Relaxed structures from a DFT study of Fe on Ga's site next to P on N's site in GaN (P63mc)

They can include metastable forms, forms that only their symmetry keeps from distorting, and reference structures, such as a clean host or a free molecule. Many lattices were held, and may come from another functional. Learned potentials proposed many of the starting structures, and made any amorphous part.

A supercell with the defect (1 Fe, 77 Ga, 77 N and 1 P atoms, charge +1, net moment 4 μB), relaxed in HSE06:
156
Lattice="11.1438 -2.7574 5.1846 -1.592 -8.2721 10.3692 6.3679 -5.5148 -10.3692" pbc="T T T"
N 8.002 -6.506 -8.419
Ga 6.363 -7.354 -7.776
N 9.552 -7.36 -5.825
N 12.725 -7.357 -5.828
N 6.364 -7.346 -5.827
N 4.752 -4.608 -5.816
Ga 6.374 -9.186 -5.197
Ga 4.768 -6.452 -5.175
Ga 7.961 -6.451 -5.176
Ga 11.136 -6.436 -5.185
N 6.364 -3.679 -3.263
N 15.87 -9.262 -3.235
N 6.382 -9.18 -3.242
N 9.546 -9.193 -3.229
N 12.719 -9.199 -3.23
N 4.772 -6.437 -3.231
N 7.951 -6.432 -3.232
N 11.106 -6.431 -3.235
N 14.236 -6.435 -3.233
N 3.182 -3.679 -3.23
Ga 14.283 -10.162 -2.59
Ga 4.783 -10.064 -2.646
Ga 7.962 -10.109 -2.591
Ga 11.131 -10.118 -2.591
Ga 9.532 -7.355 -2.589
Ga 12.665 -7.362 -2.588
Ga 6.365 -7.343 -2.591
Ga 4.778 -4.596 -2.603
Ga 7.955 -4.591 -2.605
Ga 15.69 -7.481 -2.55
N 6.417 -12.894 -0.665
N 4.779 -10.054 -0.664
N 4.782 -4.595 -0.651
N 7.96 -4.59 -0.652
N 7.958 -10.112 -0.635
N 11.14 -10.112 -0.638
N 14.317 -10.115 -0.639
N 9.547 -7.354 -0.638
N 12.724 -7.355 -0.637
N 3.178 -7.337 -0.641
N 6.372 -7.34 -0.643
N 11.144 -4.599 -0.642
N 3.194 -1.847 -0.643
Fe 4.778 -11.947 -0.431
Ga 14.321 -11.95 -0.008
Ga 7.991 -11.945 0.002
Ga 11.153 -11.948 -0.001
Ga 6.389 -9.167 0.003
Ga 9.554 -9.189 0.004
Ga 12.728 -9.192 0.003
Ga 4.777 -6.428 -0.005
Ga 7.964 -6.423 -0.006
Ga 11.135 -6.434 0.004
Ga 14.306 -6.429 0.011
Ga 3.191 -3.686 -0.008
Ga 6.369 -3.677 -0.007
Ga 9.552 -3.682 -0.015
Ga 1.603 -0.946 0
P 4.774 -11.95 1.786
N 14.327 -11.938 1.946
N 7.981 -6.41 1.947
N 3.196 -3.703 1.945
N 6.374 -3.676 1.948
N 9.558 -3.682 1.941
N 9.563 -14.711 1.951
N 8.049 -11.949 1.952
N 11.18 -11.943 1.952
N 9.557 -9.188 1.956
N 12.734 -9.185 1.954
N 3.142 -9.116 1.951
N 6.413 -9.119 1.952
N 1.568 -6.409 1.951
N 4.78 -6.428 1.951
N 11.145 -6.431 1.955
Ga 6.594 -12.995 2.635
Ga 9.62 -12.875 2.597
Ga 12.752 -12.866 2.594
Ga 7.971 -10.106 2.598
Ga 11.148 -10.106 2.594
Ga 14.321 -10.098 2.593
Ga 4.777 -9.851 2.635
Ga 9.557 -7.35 2.592
Ga 12.733 -7.351 2.593
Ga 3.159 -7.291 2.593
Ga 6.396 -7.296 2.595
Ga 1.585 -4.58 2.587
Ga 4.787 -4.598 2.591
Ga 7.965 -4.587 2.59
Ga 11.145 -4.598 2.59
Ga 3.222 -1.889 2.592
Ga 6.37 -1.845 2.589
N 14.282 -15.649 4.519
N 9.563 -12.87 4.549
N 1.594 -10.112 4.544
N 7.961 -10.11 4.548
N 11.143 -10.11 4.547
N 9.552 -7.352 4.546
N 3.183 -7.344 4.544
N 6.368 -7.349 4.546
N 12.733 -7.345 4.545
N 1.593 -4.589 4.541
N 4.776 -4.597 4.544
N 7.952 -4.602 4.542
N 11.143 -4.59 4.548
N 6.391 -12.878 4.554
N 12.742 -12.868 4.551
N 4.775 -10.085 4.553
Ga 12.706 -14.702 5.186
Ga 4.774 -11.949 5.15
Ga 7.979 -11.94 5.197
Ga 11.148 -11.943 5.191
Ga 14.313 -11.923 5.187
Ga 3.169 -9.178 5.194
Ga 6.382 -9.182 5.197
Ga 9.555 -9.188 5.186
Ga 12.728 -9.18 5.183
Ga 1.595 -6.423 5.176
Ga 4.777 -6.432 5.186
Ga 7.96 -6.439 5.186
Ga 11.141 -6.434 5.185
Ga 3.187 -3.681 5.187
Ga 6.363 -3.68 5.185
Ga 9.541 -3.7 5.185
N 7.959 -11.944 7.142
N 11.139 -11.945 7.143
N 3.181 -9.191 7.139
N 6.364 -9.201 7.142
N 9.548 -9.192 7.141
N 7.946 -6.465 7.137
N 1.605 -6.428 7.13
N 4.775 -6.438 7.137
N 11.135 -6.429 7.139
Ga 0.04 -7.375 7.723
Ga 9.547 -12.868 7.775
Ga 12.728 -12.863 7.779
Ga 1.597 -10.118 7.777
Ga 4.772 -10.12 7.766
Ga 7.96 -10.109 7.781
Ga 11.138 -10.106 7.778
Ga 3.192 -7.356 7.777
Ga 6.357 -7.368 7.775
Ga 9.55 -7.357 7.777
N 4.776 -10.115 9.719
N 7.963 -10.108 9.739
N 11.144 -10.108 9.74
N 3.198 -7.357 9.727
N 6.369 -7.356 9.726
N 9.553 -7.352 9.738
Ga 11.141 -11.955 10.357
Ga 3.19 -9.196 10.364
Ga 6.36 -9.191 10.356
Ga 9.553 -9.189 10.367
N 11.147 -11.962 12.313
N 6.361 -9.185 12.313
N 9.557 -9.188 12.356
Ga 7.929 -10.127 12.905
